DFT results

According to optB88-vdW, tetragonal Al2SiTe(1 1 0) (I-42d, No. 122) (14.7 Å film) has a theoretical smallest direct gap of 0.868 eV.

At the HISS+SOC level, rhombohedral K5AuP2(11-20) (R-3m, No. 166) (11.1 Å film) shows a theoretical smallest direct gap of 0.759 eV.

According to HSE06, trigonal Nb3VN4(11-20) (P3m1, No. 156) (6.2 Å film) has a theoretical smallest direct gap of 0.575 eV.

At the HSE06 level, tetragonal RbAlO2 (I-42d, No. 122) shows a theoretical smallest direct gap of 5.596 eV.

At the r²SCAN level, a sheet of VPO5 (P4/nmm) (1 layer) shows a theoretical smallest direct gap of 2.240 eV.

At the sX-LDA level, orthorhombic HfGeO4(0 1 0) (P21212, No. 18) (10.0 Å film) shows a theoretical smallest direct gap of 4.511 eV.

At the HSE06 level, orthorhombic ordered Bi2S1.5Se1.5(1 1 0) (Pmc21, No. 26) (7.8 Å film) shows a theoretical smallest direct gap of 1.767 eV.

According to HISS, cubic K2NaRhF6(1 1 0) (Fm-3m, No. 225) (11.8 Å film) has a theoretical smallest direct gap of 5.409 eV.

According to HSE12, a free-standing 2D crystal of lizardite (Mg3H4Si2O9) (P31m, No. 157) (1 layer) has a theoretical smallest direct gap of 5.241 eV.

At the HSE06 level, orthorhombic CsI2Br (Pnma, No. 62) shows a theoretical smallest direct gap of 3.055 eV.

At the HISS level, TiSiO4 (P21/c) shows a theoretical smallest direct gap of 4.045 eV.

According to r²SCAN, orthorhombic ordered PbS0.6Se0.2Te0.2(1 0 0) (Imm2, No. 44) (8.5 Å film) (remark: doubtful) has a theoretical smallest direct gap of 0.910 eV.

According to r2SCAN+D3(BJ), a sheet of MgAu2F8 (C2/m) (1 layer) has a theoretical smallest direct gap of 2.465 eV.

According to HLE17, the (010) surface of SrSiO3 (Pna21) (5.6 Å film) has a theoretical smallest direct gap of 4.837 eV.

According to HSE06, trigonal ordered Mg0.25Hg0.25Zn0.5Te(11-20) (P3m1, No. 156) (11.0 Å film) has a theoretical smallest direct gap of 2.138 eV.

According to BEEF-vdW, a sheet of SnGeSe4 (P21/m) (2 layers) has a theoretical smallest direct gap of 0.366 eV.